DD-PBE0 on HSE06 geometries gives Os on Ti's site in rutile TiO2 in P42/mnm (charge +2, spin 1, about C2h symmetry, nucleus: Ti with 6 O at 1.92 to 2.01 Å, 3.6 Å from the atom with the most spin, mean of 2 alike) (remark: not checked against measurements) a nuclear quadrupole coupling constant C_Q of ⁴⁷Ti of -19.6 MHz.